Simulation summary

crystal  symmetry  case  method  remark  result  measured
MnGa  P2_13  -  PBEsol+SOC  -  magnetic moment 1.41 μB per atom  -
AgCuIn2Te4  I-4  at 1 gigapascals  r2SCAN  -  volume 31.5 Å³ per atom  -
Cd2HgZnTe4  P3m1  -  HISS  -  volume 33.2 Å³ per atom  -
palladium ditelluride  Pnnm  -  r2SCAN  -  lowest optical phonon at the zone centre (negative if imaginary) 42.61 cm⁻¹  -
ordered Ta2Mo0.5W2.5  P4/mmm  -  r2SCAN  -  lowest optical phonon at the zone centre (negative if imaginary) 47.27 cm⁻¹  -
Ca2LaAl9  R-3m  -  PBEsol  -  phonon-limited resistivity at 300 K 31.9 μΩ cm  -
Li4CuNBrCl  Imm2  +1% equibiaxial strain in (010)  PET-OMat-S+D3(BJ) (machine-learned potential)  -  volume 15.7 Å³ per atom  -
Cs2HfCl4Br2  C2/m  -  PET-OMAD-S (machine-learned potential)  -  lowest optical phonon at the zone centre (negative if imaginary) 33.96 cm⁻¹  -
SrH4O2BrCl  Cm  -  r2SCAN  -  computed smallest direct gap 5.417 eV  -
Ti3VW2Rh3Ga3  Imm2  -  PBEsol  not the ground state  bulk modulus 194 GPa  -
Au3TaTe4  P-43m  keeping the Ag3TaTe4 lattice  PBEsol  -  computed band gap 0.90 eV  -
B4PAsSb2  R3m  -  rSCAN  -  volume 15.4 Å³ per atom  -
WMo2Ru5  Fmm2  -  HSE06  -  computed band gap 0.00 eV  -
ordered Mg0.25Zn0.75O  Cmmm  -1.6% strain applied along the [100] axis  PBEsol  -  lowest optical phonon at the zone centre (negative if imaginary) 137.5 cm⁻¹; mean lattice thermal conductivity at 300 K 9.312 W/(m K); mean lattice thermal conductivity at 300 K with a single isotope of each element 9.415 W/(m K)  -
Sr2PdCuN  P4/mmm  -  HSE06  doubtful  computed smallest direct gap 0.836 eV  -
zinc-blende BeSe  F-43m  +1% biaxial strain in the (001) plane, other dimensions held  PBEsol  -  computed band gap 2.42 eV  unstrained BeSe (F-43m): band gap = 4.2 eV